Calculated properties

[optB88-vdW] LiLaSb (space group P4/nmm): density = 5.71 g/cm^3, formation energy ΔEcp relative to the most competing phases = -16 meV/atom, density of states at the Fermi level = 0.52 per eV per atom
[r²SCAN] Sn4Sc5 (space group #62): modulus of elasticity in shear = 34 GPa, Young's modulus E = 88 GPa
[r2SCAN+rVV10] InBi3Te4 (space group #166): V/N = 33 Å³/atom
[r²SCAN] Ti3HfN (space group #31), neutral N vacancy, N-rich: E_form = 4.5 eV